| Crystal | Space group | Case | Theory | Remark | ω_max(Γ) [cm-1] |
|---|---|---|---|---|---|
| CoAl5 | P2/m | - | DFT-PBEsol | without LO-TO splitting | 414 |
| NbTa2VC4 | P4/mmm, #123 | - | MACE-MPA-0 (machine-learned potential) | without LO-TO splitting | 585 |
| D022 TiAl3 | I4/mmm, #139 | - | PET-OMat-S (machine-learned potential) | without LO-TO splitting | 340 |
| Mo3Al5 | P4/mmm, #123 | - | DFT-PBEsol | without LO-TO splitting | 369 |
| BeCdSSe | P3m1, #156 | - | DFT-PBEsol | without LO-TO splitting | 514 |
| TaVC2 | P-3m1 | - | DFT-PBEsol | without LO-TO splitting | 658 |
| rock-salt TaC | Fm-3m, #225 | at 10 GPa | DFT-r2SCAN | without LO-TO splitting | 572 |
| WMoAgAl5 | P4/mmm, #123 | - | DFT-PBEsol | without LO-TO splitting | 357 |